Simulation summary

formula, symmetry, method, result, lab value
LiUO3, R3c, r²SCAN+U, ab-plane effective electron mass 4.3 m₀; me*[001] 2.5 m₀, -
CoIn2SnO6, R3, r²SCAN+U, ab-plane effective electron mass 0.23 m₀; me*[001] 0.25 m₀, -
NbVS4, Cmm2, r²SCAN+rVV10, electron effective mass along [100] 2.1 m₀; me*[001] 2.8 m₀; electron effective mass me* along the b direction 6.4 m₀, -
RbTaTeO6, P-31c, r²SCAN, ab-plane effective electron mass 0.52 m₀, -
Ba2MgCl6, P2_1/c, r²SCAN+rVV10, me* (7° from a*) 1.6 m₀; electron effective mass me* along the b direction 1.8 m₀; me* (7° from [001]) 2.3 m₀, -
K2MoBr5Cl, C2, r²SCAN+U+rVV10, electron effective mass along [100] 0.89 m₀; electron effective mass me* along the b direction 0.90 m₀, -
Ag2ZnSeBr2, Cmc21, r²SCAN+rVV10, me*[001] 0.18 m₀; electron effective mass me* along the b direction 0.22 m₀; electron effective mass along [100] 0.26 m₀, -
K2NdPmS4, P2/m, r²SCAN+rVV10, electron effective mass me* at 4° from the (001) normal 0.74 m₀; electron effective mass perpendicular to that direction 0.52 m₀, -
BaBe2CdH8, P-3m1, r²SCAN, ab-plane effective electron mass 0.99 m₀; me*[001] 0.70 m₀, -
CaNiTi2O6, C2/c, r²SCAN+U, me* (2° from [001]) 9.0 m₀; electron effective mass me* along the b direction 9.7 m₀; me* (2° from a*) 19 m₀, -
titanium disulfide (TiS2), P6_3/mmc, r²SCAN+rVV10, ab-plane effective electron mass 0.52 m₀; me*[001] 1.0 m₀, "TiS2 (C6 (CdI2 type), P-3m1): electron mass = 1.5 m_e (9e+20 carriers per cm³, 298 K, n-type, slightly Ti-rich); TiS2 (C6, P-3m1): electron mass = 1.5 m_e (single crystal, 9e+20 carriers per cm³, 298 K, n-type, Ti-rich)"
RuAsP, P2/m, r²SCAN, me* (12° from a*) 0.44 m₀; electron effective mass me* along the b direction 0.73 m₀; me* (12° from [001]) 2.0 m₀, -
Na3YSc2S6, C2/m, r²SCAN, electron effective mass me* along the b direction 0.61 m₀; effective electron mass at 7° to the a direction 0.66 m₀; electron effective mass me* at 7° from the (001) normal 1.0 m₀, -
Zr2MoO6, P-1, r²SCAN+U, me* (37° from [001]) 1.5 m₀; me* (42° from a*) 2.4 m₀; effective mass of electrons (19° from the normal to the a–c plane) 7.5 m₀, -
BaCoTeO5, C2/c, r²SCAN+U, electron effective mass me* at 11° to [10−1] 0.49 m₀; electron effective mass me* along the b direction 0.51 m₀; electron effective mass me* at 15° to [101] 0.52 m₀, -
sodium cuprate(III) (NaCuO2), C2/m, r²SCAN, electron effective mass me* along the b direction 0.52 m₀; electron effective mass me* at 6° from the (001) normal 0.85 m₀; effective electron mass at 6° to the a direction 5.8 m₀, -
Sm2B4O9, P-1, r²SCAN, electron effective mass me* at 12° to [1−10] 4.3 m₀; electron effective mass me* at 18° to [110] 4.4 m₀; me* (5° from [001]) 14 m₀, -
KGe2Se4, Cm, r²SCAN+rVV10, me* (9° from [001]) 0.41 m₀; me* (9° from a*) 0.51 m₀; electron effective mass me* along the b direction 1.1 m₀, -
C10H9FN2O4, P-1, r²SCAN+rVV10, electron effective mass me* at 3° to [10−1] 3.1 m₀; effective electron mass along a direction 12° from [010] 25 m₀, -
La2W2O9, P-1, r²SCAN, electron effective mass me* at 22° from the (001) normal 3.0 m₀; effective electron mass along a direction 15° from [010] 5.3 m₀; effective electron mass at 24° to the a direction 15 m₀, -
C2H12N6O6S2Zn, Fdd2, r²SCAN+rVV10, electron effective mass me* along the b direction 1.2 m₀; me*[001] 1.5 m₀; electron effective mass along [100] 2.6 m₀, -
Rb3Na(BO3)2, P-3m1, r²SCAN, ab-plane effective electron mass 9.1 m₀, -
K2CeDySe4, P2/m, r²SCAN+rVV10, me* (17° from [001]) 1.9 m₀; electron effective mass perpendicular to that direction 1.6 m₀, -
Cs2RbPdF6, I4/mmm, r²SCAN, ab-plane effective electron mass 36 m₀, -
MgMnV4O12, C2, r²SCAN+U, me* (10° from [001]) 3.6 m₀; me* (10° from a*) 14 m₀; electron effective mass me* along the b direction 15 m₀, -
Cu2CoGaO4, P-3m1, r²SCAN+U, ab-plane effective electron mass 1.2 m₀; me*[001] 4.0 m₀, -
KBaPaO4, I4mm, r²SCAN, ab-plane effective electron mass 28 m₀, -
LiBaNdS3, Pnma, r²SCAN+rVV10, electron effective mass me* along the b direction 0.32 m₀; me*[001] 0.61 m₀; electron effective mass along [100] 0.76 m₀, -
NiWO(PO4)2, Pnma, r²SCAN+U, electron effective mass me* along the b direction 1.6 m₀; electron effective mass along [100] 18 m₀; me*[001] 49 m₀, -
Ra2SrSc2O6, I4/mmm, r²SCAN, ab-plane effective electron mass 0.98 m₀, -
PaSe4Br6, P-1, r²SCAN+rVV10, electron effective mass me* at 17° to [01−1] 2.5 m₀; effective mass of electrons (23° from the normal to the a–c plane) 4.2 m₀; me* (5° from a*) 9.2 m₀, -
C24H20Cl2N4, P-1, r²SCAN+rVV10, me* (6° from [001]) 1.1 m₀; effective electron mass along a direction 8° from [010] 4.7 m₀; me* (8° from a*) 10 m₀, -